First-principles data

r2SCAN+U gives SrCdMnF$_{6}$ (space group P4$_{2}$nm, no. 102) a nearest neighbours (Mn–F) of 2.12 Å, a nearest neighbours (Cd–F) of 2.23 Å and a nearest neighbours (Sr–F) of 2.37 Å.
r2SCAN predicts that V2B (space group I4/mcm) has a volume of 10.4 Å³/atom.
r2SCAN predicts that MgCu$_{5}$ (space group C2/m, no. 12) has an interband ε2 (0.5 eV) of 67, an interband ε2 (0.75 eV) of 17, an interband ε2 (1 eV) of 7.8, an interband ε2 (1.25 eV) of 4.9, an interband ε2 (1.5 eV) of 3.4 and an interband ε2 (2 eV) of 3.7.
HSE06 gives ThAl$_{4}$C$_{4}$ (space group I4/m, no. 87) a computed band gap of 0.41 eV.